DFT results

## 4H-SiC in P6₃mc, Ti replacing C (Ti_C), 4H, C(h) site, q = +2, Ti off-site in an interstitial-vacancy-like geometry
PBEsol (partly with r2SCAN force constants) + T-matrix results
remark: not checked against measurements; the defect's scattering is probably a little low; a weak resonance can come from the cell's size; from a small supercell, whose images affect the defect strongly
resonant phonon-scattering frequency: 4.5 THz